DFT results

When antimony at the bismuth position in BiBa₃O (#166) (on 1 of 7 sublattice sites) is calculated with optPBE-vdW (remark: doubtful: it includes the strain energy of another functional's geometry), the substitution energy E_sub is -0.23 eV. We ran DFT-r2SCAN on germanium at the silicon position in Y₄SiAsS₂ (#10) (on 1 of 4 sublattice sites) and found that its substitution energy E_sub is -0.41 eV. When niobium at the molybdenum position in Mo₂CSi (#187) (on 1 of 18 sublattice sites) is calculated with DFT-HSE06, the substitution energy E_sub is -0.39 eV. When Pt substituting for Fe (site 1 of 4) in Sc3Fe8Ga (Cm) (1 in 24) is calculated with DFT-HSE06 (remark: doubtful: it includes the strain energy of another functional's geometry), the substitution energy E_sub is -2.27 eV. We ran DFT-r2SCAN on Ni substituting for Mn (site 1 of 2) in Mn3Co4Si (I4/mmm) (1 in 12) and found that its substitution energy E_sub is 0.58 eV. We ran DFT-r2SCAN on Lu substituting for Ti (14-fold site) in Ti2Ni (Fd-3m) (1 in 16) and found that its substitution energy E_sub is 0.50 eV. We ran SOGGA on Zn substituting for Si in TiSi2 (P3212) (1 in 18) and found that its substitution energy E_sub is 1.73 eV. When lead at the silver position (next to 3 Ag and 5 Te) in Ag₂Te₂Se (#2) (on 1 of 12 sublattice sites) is calculated with DFT-HSE06 (remark: doubtful: it includes the strain energy of another functional's geometry), the substitution energy E_sub is -0.09 eV. We ran r2SCAN+D3(BJ) on tellurium at the selenium position (site 1 of 3) in Sn₂TaS₃Se₃ (#156) (on 1 of 12 sublattice sites) and found that its substitution energy E_sub is 0.88 eV. When vanadium at the titanium position in InTi₂ (#139) (on 1 of 18 sublattice sites) is calculated with PET-OMat-S (machine-learned potential), the substitution energy E_sub is 0.55 eV. We ran AM05 on antimony at the bismuth position in BiAgSrSe₃ (#11) (on 1 of 4 sublattice sites) (remark: doubtful: it includes the strain energy of another functional's geometry) and found that its substitution energy E_sub is 0.39 eV. When aluminum at the indium position in GaInBAs₃ (#44) (on 1 of 5 sublattice sites) is calculated with DFT-PBEsol, the substitution energy E_sub is -0.76 eV. We ran DFT-PBEsol on sodium at the strontium position (20-fold site) in In₂Pd₇Sr₃ (#166) (on 1 of 12 sublattice sites) and found that its substitution energy E_sub is 0.90 eV. When vanadium at the niobium position (site 3 of 3) in Nb₇BaO₉ (#123) (on 1 of 14 sublattice sites) is calculated with DFT-r2SCAN, the substitution energy E_sub is 0.26 eV. We ran SevenNet-0 (machine-learned potential) on antimony at the tantalum position in Pt₃Ta₂S₂Se₈ (#2) (on 1 of 4 sublattice sites) (remark: doubtful: it includes the strain energy of another functional's geometry) and found that its substitution energy E_sub is 1.40 eV. We ran vdW-DF-cx on Si substituting for O (next to 1 Mg and 2 Mo) in wolframite-type MgMoO4 (P2/c) (1 in 16) (remark: doubtful: it includes the strain energy of another functional's geometry) and found that its substitution energy E_sub is 5.21 eV.